Calculated properties

Calculations on a hydroxyl's O at interstitial H (charge +1) in amorphous multicomponent oxide with In, Ga and Zn cations in a mole ratio of 5:1:6 with LAK with a full core hole on r2SCAN geometries (remark: such values missed their lab check; a learned potential made the glass; some sites include a lasting rearrangement of the glass) yield a centroid of the O K-edge absorption (over 528 to 548 eV, with 1 eV broadening, calibrated to ZnO's measured peak, mean over 16 sites) of 539.21 eV, a centroid of the O K-edge absorption (over 528 to 548 eV, with 1 eV broadening, calibrated to ZnO's measured peak, lowest of 16 sites) of 538.77 eV, a centroid of the O K-edge absorption (over 528 to 548 eV, with 1 eV broadening, calibrated to ZnO's measured peak, highest of 16 sites) of 539.50 eV, a scatter (1σ) of the centroid of the O K-edge absorption (over 16 sites) of 0.22 eV, a centroid of the O K-edge absorption (over 528 to 548 eV, with 1 eV broadening, calibrated to ZnO's measured peak, mean over the 8 sites where it's bonded to 2 In and 1 Zn) of 539.14 eV and a centroid of the O K-edge absorption (over 528 to 548 eV, with 1 eV broadening, calibrated to ZnO's measured peak, mean over the 5 sites where it's bonded to 1 In and 2 Zn) of 539.31 eV.
Calculations on the gas-phase dissociation ScCl3(C2H4) → ScCl3 + C2H4 with ωB97M-V//ωB97X-D3(BJ) (remark: not checked against measurements) yield a bond dissociation energy at 0 K of 0.83 eV.
With rev-vdW-DF2//r2SCAN+rVV10, we obtain for the reaction Si2H6(g) → SiH3* + SiH3* (dissociative adsorption) at two neighbouring atoms of a step's edge (bare Si and bare Si) on otherwise H-covered 4H-SiC(000-1) with bilayer steps (2.62 nm² cell) (remark: not checked against measurements; a structure isn't fully relaxed; its electronic state is in doubt) a reaction energy (from the separated reactants to the product) of -2.70 eV.
With r2SCAN+rVV10//rev-vdW-DF2, we obtain for the reaction Ir(EtCp)(cod)(g) + 9/2 CH3CH(CH3)OH(g) → Ir(s) + 9/2 CH3C(CH3)O(g) + 15/2 C2H4(g) (cod: 1,5-cyclooctadiene) (remark: this method missed its lab check, putting depositions too far uphill) an electronic reaction energy of 6.20 eV, a reaction free energy with each gas at 1 bar (200 °C) of -0.39 eV, a reaction free energy with each gas at 1 bar (300 °C) of -1.60 eV and a reaction free energy with each gas at 1 bar (400 °C) of -2.80 eV.
With HSE06 on r2SCAN+rVV10 geometries, we obtain for layered hexagonal (held flat) Al0.75Sc0.25N with La on 8.33% of the cation sites (clamped to the wurtzite phase's (0001) plane at +1% biaxial strain, one quasi-random Al32Sc12La4N48 cell) (remark: not checked against measurements) an energy relative to the wurtzite film of 277.2 meV per formula unit.
With r2SCAN+rVV10, we obtain for monoclinic (P21/c) ZrO2 with Sc on 12.5% of the cation sites and F on 6.25% of the anion sites (stress-free, one quasi-random Zr28Sc4O60F4 cell) a mean static permittivity (at fixed strain) of 18.6, a lowest principal static permittivity (at fixed strain) of 15.8, a middle principal static permittivity (at fixed strain) of 19.6 and a highest principal static permittivity (at fixed strain) of 20.2.
Calculations on the etch step (*O)3Sn(OH) + HF(g) → (*O)3SnF + H2O(g) (HF replacing OH; Sn in place of the reacting Si atom) on single-silanol-terminated (101) surface of α-cristobalite SiO$_2$ with a hydroxyl density of 4.9 nm⁻² (simulation box with 1.63 nm² in-plane area) with r2SCAN+rVV10 yield a length of the new Sn-F bond in the product of 1.90 Å.
Calculations on Mo(HBr)(NH$_2$)Br$_2$ bound to the (001) face of β-Mo$_2$N terminated by both molybdenum and nitrogen with rev-vdW-DF2 (remark: some starts fell apart, so it may be short-lived) yield a net Bader charge on the adsorbate of -0.77 e, a work function change on adsorption (one adsorbate per 1.08 nm²) of -0.34 eV and a highest harmonic wavenumber of the adsorbate of 3412 cm-1.
With r2SCAN+rVV10, we obtain for Er-doped layered hexagonal AlN (16.7% of cation sites, layers held flat) (stress-free, Al$_{40}$Er$_8$N$_{48}$ SQS supercell, one configuration) (remark: the same calculation in HSE06 missed its lab check; 4f levels left out) a calculated band gap (counting any defect levels) of 2.58 eV.
With BEEF-vdW on rev-vdW-DF2 geometries, we obtain for an ordered monolayer of the thiol C8H18S (R-SH → RS* + ½ H2, R = octyl) on (110) face of bare molybdenum (molecular coverage 3.58 nm⁻², 1 per periodic cell) (remark: not checked against measurements) a reaction energy per molecule (from the uncoated surface and the gas, negative if favourable) of -2.74 eV and a work function of the uncoated surface of 4.79 eV.
Calculations on CO(ads) → C(ads) + O(ads) over Al-terminated RuAl (100) with harmonic transition-state theory on r2SCAN+rVV10//rev-vdW-DF2 (remark: the same calculation in rev-vdW-DF2 missed its lab check on barriers) yield a log10 of the forward rate constant in s⁻¹ (200 °C) of 2.5, a log10 of the forward rate constant in s⁻¹ (300 °C) of 4.0, a log10 of the forward rate constant in s⁻¹ (400 °C) of 5.1, a log10 of the backward rate constant in s⁻¹ (300 °C, per site at unit coverages) of 2.5 and a log10 of the reaction probability per collision from the gas (300 °C) of -4.2.
With HSE06 hybrid DFT, we obtain for the Si$_\text{i}$ defect in monoclinic diarsenic triselenide (remark: a further charge may be stable; a lower state may be missing; this method missed its lab check) a highest stable charge of 2 e and a lowest stable charge of 0.00 e.
Calculations on a C atom (bonded to 3 H and C) of intact adsorbed SiMe3(OEt) on hydroxylated m-HfO$_2$($\bar{1}$11) slab with 2.3 singly coordinated and 2.3 bridge-bonded OH groups per nm² of surface (coverage = 0.76/nm2) with r2SCAN on r2SCAN+rVV10 geometries yield a Bader charge of C (ground state) of 0.03 e, a Bader charge of C (with the core hole, counting its charge) of -1.09 e and an adsorbate's gain of Bader electrons with the core hole (which overstates the charge transfer) of 0.08.
With B2GP-PLYP-D3(BJ)//ωB97X-D3(BJ), we obtain for gaseous RuCpMe (name: (cyclopentadienyl)(methyl)ruthenium) (remark: not checked against measurements) a vertical ionization energy of 7.23 eV, an adiabatic ionization energy of 6.94 eV and a vertical electron affinity of 0.10 eV.
Calculations on the gas-phase reaction PdCl2(PMe3)2 → PdCl(PMe3)2 + Cl with ωB97M(2)//PBE0-D3(BJ) (remark: not checked against measurements) yield a bond dissociation enthalpy at 298 K of 368.3 kJ/mol.
Calculations on the reaction SnH4(g) → SnH3* + H* (dissociative adsorption) at the two atoms of one dimer (bare Si and bare Si) on clean Si(001)-(2×1) surface (slab model with a 2.36 nm² lateral cell) with r2SCAN+rVV10 (remark: this method missed its lab check on barriers; a barrierless path may exist) yield an activation barrier (from the adsorbed state) of 0.01 eV, a transition-state energy (relative to the separated reactants) of -0.69 eV and a reverse barrier of 1.91 eV.
Calculations on an isolated pair of neutral Na and V atoms (lowest electronic state found, relative to the separate atoms) with scalar-relativistic PBE0 (remark: not checked against measurements) yield an interaction energy (1.6 Å apart) of 4.767 eV, an interaction energy (1.8 Å apart) of 2.399 eV, an interaction energy (2 Å apart) of 0.997 eV, an interaction energy (2.2 Å apart) of 0.153 eV, an interaction energy (2.4 Å apart) of -0.321 eV and an interaction energy (2.6 Å apart) of -0.571 eV.
With ωB97X-D3(BJ), we obtain for gaseous PH2(SMe)⁺ (doublet, cation of: (methanethiolato)phosphine) a zero-point energy of 1.549 eV, a lowest harmonic wavenumber of 93 cm-1 and a highest harmonic wavenumber of 3200 cm-1.
With HSE06 on r2SCAN geometries, we obtain for Ge on In's site at the antiphase boundary on (110) in InP (F-43m) (after sliding sideways from the ideal structure, charge +1) (remark: not checked against measurements; the reference site may not be converged) a segregation energy (on the site nearest the fault plane, negative if bound) of -0.436 eV.
With HSE06 hybrid DFT, we obtain for interstitial H near the a-HfO$_2$/a-SiO$_2$ interface (depth of 0.4 Å in amorphous SiO$_2$ from interface 2, 1 O neighbor(s) in charge state +1, 1 Si neighbor(s) in charge state -1, E$_F$ = E$_{VBM}$ of a-HfO$_2$, referenced to molecular H$_2$) (remark: one site in one model; not checked against measurements) a formation energy (charge +1) of -3.34 eV.
Calculations on Ca-substituted polar orthorhombic ZrO$_2$ with Ca on 3.12% of cation sites and 1.56% of the O sites vacant to compensate it (ε = +3% (biaxial), (111) film, Zr$_{31}$CaO$_{63}$ SQS supercell, uniform P reversal, spacer and polar layers trading places) with r2SCAN+rVV10 (remark: this method missed its lab check; real films switch at far lower fields) yield an intrinsic coercive field from the path's steepest slope (forward) of 5.3 MV/cm and an intrinsic coercive field from the path's steepest slope (backward) of 5.4 MV/cm.
Calculations on the reaction RuCpEt(CO)2 → C9H9O2Ru* + H* (by C-H scission; RuCpEt(CO)2 = dicarbonyl(cyclopentadienyl)(ethyl)ruthenium) at a full inhibitor layer of butanethiol (bound by BuSH → C4H9S* + ½ H2; 5.7 per nm²) on bare ruthenium(0001) (1.57 nm² of surface per supercell) with r2SCAN+rVV10 (remark: not checked against measurements; from a constrained structure, not a true saddle; the inhibitors move aside, over an unknown barrier) yield a transition-state energy (relative to the separated reactants) of 4.73 eV, an activation barrier (from the adsorbed state) of 5.14 eV and a shift of the transition-state energy by the inhibitor (inhibited less uninhibited surface, each at its best site) of 7.77 eV.
Calculations on oxygen vacancy in amorphous indium–gallium oxide (In:Ga atomic ratio 1:2) (site-averaged, E$_F$ at the CBM, relative to ½O$_2$) with HSE06 hybrid DFT (remark: a learned potential made the glass; not checked against measurements) yield a formation energy (charge +2) of 3.79 eV.
Calculations on an O atom (bonded to 1 Si at 1.61 Å and 2 Hf at 2.17 to 2.21 Å; 0.5 Å into the amorphous HfO2 from the SiO2/HfO2 interface nearest the channel's lower face) in a stack of HfO$_2$/N-incorporated SiO$_2$ on (001) silicon with HSE06 hybrid DFT (remark: one small model of the interface) yield an intrinsic-atomic-orbital (IAO) charge of O (ground state) of -0.85 e.